Calculated properties

With rev-vdW-DF2, we obtain for cyclo[C(CHCH3)CHCHCHCH] on the mixed Ni/Si-terminated (010) surface of NiSi (b < a < c setting) a ΔE_ZPE upon adsorption of 0.03 eV, a total net Bader charge summed over the adsorbate atoms of -1.56 e, an adsorption-induced work function change at a coverage of one adsorbate per 1.16 nm² of -0.90 eV and a highest harmonic vibrational frequency of the adsorbate of 3123 cm⁻¹.
With r2SCAN ΔSCF on r2SCAN+rVV10 geometries, we obtain for a C atom (in C8H20N2Ti; bonded to 3 H and C; one of 4 alike) of the adsorbed product of the step O-H* + O-Ti(NEt2)3* → (O)2Ti(NEt2)2* + HNEt2 (earlier: Ti(NEt2)4 binds at O-H and loses NEt2 as HNEt2) on hydroxylated anatase TiO2(001) surface (4.7 terminal OH/nm²) (coverage 0.78 per nm²) (remark: its lab check passed, but had no case like this; the real surface's full reconstruction is left out; the product may have lower forms) a BE(C 1s) relative to E_vac of the surface prior to adsorption (single-line experimental calibration) of 290.20 eV.